Simulation summary

Within r²SCAN+rVV10, a (114)-oriented Be1 Hg1 Te2 surface in I-42d is found to have a γ_surf of 0.53 J/m^2. Within r2SCAN, a (100)-oriented Co16 Ge7 Ta6 surface in Fm-3m is found to have a γ_surf of 2.36 J/m^2. a (110)-oriented Bi1 Ca2 Mn1 O6 surface in P-1 was studied in r2SCAN (remark: perhaps lowered by a distortion), where its γ_surf equals 0.88 J/m^2. Within r2SCAN, the (112) surface of LaPdAl3 in I4mm is found to have a γ_surf of 1.24 J/m^2. Within r2SCAN, a (10-11)-oriented As7 Cu9 La2 Mn3 surface in P-6 (remark: perhaps lowered by a distortion) is found to have a γ_surf of 0.84 J/m^2. The (311) face of galena (PbS) in Fm-3m was studied in r2SCAN, where its γ_surf equals 0.32 J/m^2. Within r2SCAN, a (001)-oriented Fe2 Ir1 surface in Cmcm is found to have a γ_surf of 2.47 J/m^2. a (121)-oriented orthorhombic perovskite SrMoO3 surface in Imma was studied in r2SCAN, where its γ_surf equals 1.44 J/m^2.